When Nb9Te16Se2 (Cm, monoclinic) (large pair separation) is calculated with vdW-DF2 (remark: doubtful: it includes the strain energy of another functional's geometry), the interaction energy of the pair (negative for attraction) is -0.053 eV.